DFT results

Mn-doped Σ17(410)[001] symmetric tilt grain boundary in fcc Cu, areal solute density 1/0.79 nm⁻²
functional: RPBE
remark: the same calculation in r2SCAN missed its lab check
energy change on moving the solute from a substitutional site in bulk Cu to the most stable segregation site: -0.38 eV

Mg at the coincidence interface of Cu(111) with Ti-terminated TiN(111), substituting on the most compressed Cu site, one solute atom per 0.66 nm², matched at 4:3 surface cells, rotated by 30°, TiN strained by -2.4% and -2.4%
functional: r2SCAN meta-GGA
remark: not checked against measurements; an idealized interface, with no sites tried inside the TiN
solute segregation energy, referenced to a substitutional site in bulk Cu (negative values favour segregation): 0.02 eV